Simulation summary

compound, system, functional, remark, molecular ΔE_ads (negative for binding) [eV]
bare TiN(100) slab, "H2 adsorbed on a full inhibitor layer of iodoethane (bound by EtI → C2H5* + I*; 1.7 per nm²), surface cell area 1.78 nm²", r²SCAN+rVV10, this method missed its lab check on layers' densities and losses, -0.29
bare copper(111), "bis(acetylacetonato)dicarbonylruthenium adsorbed on a full inhibitor layer of butanethiol (bound by BuSH → C4H9S* + ½ H2; 6.1 per nm²), less one molecule per cell,, surface cell area 1.48 nm²", r²SCAN+rVV10, not checked against measurements, -0.91
a-Al₂O₃ (7.2 OH/nm²) bearing O-Co(CO)₂* formed by O-H* + CpCo(CO)2 → O-Co(CO)₂* + CpH, "H2 adsorbed, surface cell area 1.11 nm²", HSE06-D3(BJ)//r²SCAN+rVV10, not checked against measurements; one patch of a glass that a learned potential made; the slab has a lower form, -0.12
amorphous HfO₂ surface with an OH density of 6.7 nm⁻², "H2O adsorbed on a full inhibitor layer of 1-hexyne (bound by BuCCH + OH* → C6H9* + H2O; 5.0 per nm²), surface cell area 1.19 nm²", optB88-vdW//r²SCAN+rVV10, r2SCAN+rVV10 missed its lab check on layers' densities and losses; one patch of a glass that a learned potential made; the reference surface relaxed to a lower form, -0.89